DFT results

* MoOCl4* + H* → MoOCl3* + HCl* on Mo(321) (10.8 H/nm² precoverage), lateral cell area: 1.11 nm²: r2SCAN+rVV10//rev-vdW-DF2 (remark: the same calculation in rev-vdW-DF2 missed its lab check on clean surfaces' barriers; it may split as it lands; close to its periodic image, so may depend on the cell's size; the path's real top is probably higher; only an estimate, as no saddle converged; further bonds break past the saddle) ΔE‡ from the separately adsorbed reactants 1.01 eV
* IrCl3* + Si* → IrCl2* + SiCl* on Ir(111) (7.8 Si/nm² precoverage), lateral cell area: 1.03 nm²: r2SCAN+rVV10//rev-vdW-DF2 (remark: the same calculation in rev-vdW-DF2 missed its lab check on clean surfaces' barriers; the surface itself rearranges; a pose with a barely broken bond is lower; an adsorbed state may be short-lived; it may split as it lands; only an estimate, as no saddle converged; the top lies below the separated reactants or products) ΔE‡ from the separately adsorbed reactants -0.04 eV
* elementary step MoO2Br2(ads) + Si(ads) → MoO2Br(ads) + SiBr(ads) on tetragonal MoSi2(110) (Mo/Si termination): rev-vdW-DF2 (remark: this method missed its lab check) ΔE‡ from the separately adsorbed reactants 0.84 eV
* C6H6_ad + O_ad → cyclo[CCHCHCHCHCH]_ad + OH_ad on Rh(100): RPBE//rev-vdW-DF2 ΔE‡ from the separately adsorbed reactants 1.29 eV
* elementary step Al(N(CH3)2)3* + ZrI4* → Al(N(CH3)2)3I* + ZrI3* over the Al-terminated D023 ZrAl3(110) slab: RPBE//rev-vdW-DF2 (remark: a lower path, on which other bonds change too, may exist) ΔE‡ from the separately adsorbed reactants 1.50 eV
* reaction Ru(C2H5)Cp(CO)2* + O* → Ru(C2H5)(CO)2* + cyclo[CH(O)CHCHCHCH]* on Ru(10-15) precovered with 5.9 O per nm², lateral cell area: 1.69 nm²: rev-vdW-DF2 (remark: this method missed its lab check on clean surfaces' barriers; the layer rearranges into a higher form than its reference, and a lower one may exist; the barrier may be far too high, as the path may not begin at the reactant's lowest pose; the search may have missed a lower arrangement of the layer; a lower path, on which other bonds change too, may exist; the barrier may be too low, as DFT didn't follow the whole path; a lower path may have been missed; DFT didn't follow the whole path) ΔE‡ from the separately adsorbed reactants 2.39 eV
* reaction dmap* + HI* → Hdmap* + I* on Cu(111), Hdmap: 1-dimethylamino-2-propanol, dmap: 1-dimethylamino-2-propoxide: RPBE//rev-vdW-DF2 (remark: a lower path, on which other bonds change too, may exist) ΔE‡ from the separately adsorbed reactants 0.51 eV
* reaction Ni(dmap)* + H* → Ni* + Hdmap* on Al-terminated Ni2Al3(10-11), Hdmap: 1-dimethylamino-2-propanol, dmap: 1-dimethylamino-2-propoxide: RPBE//rev-vdW-DF2 (remark: the saddle is only one stage's, and another may be higher; DFT didn't follow the whole path) ΔE‡ from the separately adsorbed reactants 2.17 eV